First-principles data

DFT (r2SCAN) predicts that Fe8Al3 (R-3m) has a calculated density of 6.58 g/cc, an energy relative to competing phases of 25 meV per atom, an energy of cohesion of 4.55 eV per atom and a total density of states (TDOS) at EF of 0.72 per eV per atom. DFT (r2SCAN) gives Heusler GaNi2Sc a calculated density of 7.18 g/cc, an energy relative to competing phases of 26 meV per atom, an energy of cohesion of 4.60 eV per atom and a total density of states (TDOS) at EF of 0.57 per eV per atom. DFT (r2SCAN) predicts that MgGa10O16 (magnesium gallium oxide) (R3m, No. 160) has a calculated density of 5.78 g/cc, an energy relative to competing phases of 28 meV per atom and an energy of cohesion of 4.94 eV per atom. DFT (r2SCAN) predicts that Sm3TiSb5 (P63/mcm) has a calculated density of 7.78 g/cc, an energy relative to competing phases of 58 meV per atom and a total density of states (TDOS) at EF of 0.35 per eV per atom.